Task: estimate the r2SCAN+D3(BJ) result for VW3S7Te (P3m1).
Answer: density of states within about 0.4 eV of the Fermi energy 0.114 states/eV per atom, spin polarization near the Fermi level -39.23 % and largest local magnetic moment (spin contribution) 0.963 Bohr magnetons

Q: What does r2SCAN+rVV10 give for FeLaSi2 (Cmcm)?
A: The density of states within about 0.2 eV of the Fermi energy is 0.503 states/eV per atom.

Q: What does HSE03 give for ordered LaSi0.125Ge0.875 (Cm)?
A: The computed bandgap is 0.00 eV.

Task: estimate the DFT-PBEsol result for a neutral cobalt-site vacancy in In5CoY (P4/mmm) (simulation box of 28 atoms).
Answer: density of states within about 0.4 eV of the Fermi energy 0.444 states/eV per atom

Q: What does DFT-r2SCAN give for Mo3Nb2Ti (P4/mmm)?
A: The lattice constant a is 3.201 angstrom and the unit-cell parameter c is 9.574 angstrom.

Q: What does DFT-r2SCAN give for a substitutional iodine impurity at the tellurium site in TlHgKTe (F-43m) (1/8 substitution)?
A: The computed largest spacing between adjacent energy levels near the Fermi level is 1.402 eV and the computed energy separation between the highest filled and lowest empty states is 0.000 eV.

Task: estimate the DFT-r2SCAN result for ordered ZnS0.1Te0.9 (Cm).
Answer: formation energy -0.58 eV/atom

Q: What does DFT-PBEsol give for KMgSbBr2Cl4 (C2)?
A: The εs is 9.1.

Q: What does DFT-PBEsol give for CuY2Mg3 (P63/mmc)?
A: The C33 is 78.91 GPa, the C44 is 23.35 GPa, the polycrystalline Poisson's ratio ν (Hill average) is 0.327, the longitudinal sound velocity vl (polycrystalline) is 4.487 km s⁻¹, the transverse acoustic velocity vT in polycrystalline form is 2.276 km s⁻¹ and the Debye characteristic temperature from elastic data is 268.7 K.

Q: What does rVV10 give for SnSrTeO6 (11-20) (P312) (10.7 Å thin film)?
A: The EA is 5.14 eV.

Q: What does PET-OMat-S (machine-learned potential) give for Zr substituting for Ti in TiRh7 (Fm-3m) (1 in 4)?
A: The ΔE_sub is -0.08 eV.

Task: estimate the DFT-HSE06 result for ordered Sc0.25Ga0.75N (P-43m).
Answer: computed bandgap 3.69 eV

Q: What does DFT-HSE06 give for Ga2AlZn3Ir6 (Cmmm)?
A: The density of states within about 0.4 eV of the Fermi energy is 0.182 states/eV per atom and the E_mix (ref. Ir2ZnAl and Ir2ZnGa, both P4/mmm) is 0.365 meV per atom.

Task: estimate the DFT-PBEsol result for Al2AuZr (0 0 1) (Cmcm) (13.4 Å thin film).
Answer: computed bandgap 0.00 eV

Task: estimate the HSE12 result for AlP3 (11-20) (R-3m) (10.6 Å thin film).
Answer: IP 5.59 eV

Q: What does DFT-HSE06 give for WYC2 (1 1 0) (Pnma) (5.8 Å thin film) (remark: doubtful: it includes the strain energy of another functional's geometry)?
A: The E_surf is 2.38 J/m².